Calculated properties

When ZnMoN2 in P63mc is calculated with vdW-DF3-opt1, the mean density of states in a window of roughly ±0.2 eV centred on EF is 0.036 states/eV per atom. When monoclinic Co₃Pt₂Mn in C2/m (+1.5% strain along [010], no Poisson relaxation) is calculated with PBEsol+DMFT, the largest local d moment surviving at long times in the paramagnet is 3.340 μ_B and the largest instantaneous d-shell moment m_inst is 3.563 μ_B.